According to PBEsol, NaTlSb<sub>2</sub>Te<sub>4</sub> [C2/m, no. 12] has a calculated bandgap of 0.4 eV.
At the PBEsol level, ZrTiN2 [P-6m2] (+1.5% biaxial strain in the (0001) plane, other dimensions held) shows a mean density of states in a window of roughly ±0.2 eV centred on E<sub>F</sub> of 0.268 states/eV per atom, an energy relative to the unstrained structure of 9.215 meV per atom and a mean biaxial stress (tension positive) of 9.490 GPa.